Calculated properties

formula; space group; system; theory; remark; result; measured
monoclinic Cd₅ZnSe₃Te₃; #6; -; GGA-PBEsol; -; "shear modulus (VRH average) 15.43 GPa; polycrystalline Young's modulus (Hill) 41.71 GPa; Poisson's ratio from the Hill-averaged bulk and shear moduli 0.351; longitudinal acoustic velocity (polycrystalline average) 3.427 km/s; speed of sound (shear waves, polycrystal) 1.640 km/s; Debye temperature ΘD from the average sound velocity 176.6 K"; -
tetragonal GaZn₂Sc₃ (110); #123; 4.7 Å film; HSE06 hybrid DFT; -; calculated band gap 0.0 eV; -
monoclinic Zn₃Mn₃Ba₃Se₈S; #12; close pair; GGA-PBEsol; not the ground state; "total magnetic moment per cell 30 μ_B; max. atomic spin moment ms 4.430 μ_B; energy of the pair relative to the two isolated defects -0.013 eV"; -
hexagonal Al₃CuZr₃Si₂; #189; -; optB88-vdW; doubtful: it includes the strain energy of another functional's geometry; E_f -0.6 eV atom⁻¹; -
beta-tricalcium dinitride; -; zinc dopant on a calcium site, 1 in 18; HSE06 hybrid DFT; -; "calculated largest gap near EF 1.757 eV; calculated gap between the highest occupied and lowest unoccupied levels 1.757 eV"; undoped Ca3N2 (α, anti-bixbyite, Ia-3): band gap 1.55 eV
WRh3; P63/mmc; -; GAM; -; DOS within ~0.2 eV of EF 0.785 states/eV per atom; -
tetragonal AlCuAg (100); #107; 7.8 Å film; r2SCAN meta-GGA; -; surface energy per unit area 1.4 J/m²; -
triclinic Zr₆B₂CS₃; #2; neutral sulfur vacancy (site 1 of 2), 36-atom cell; r²SCAN+SOC; -; DOS within ~0.4 eV of EF 0.312 states/eV per atom; -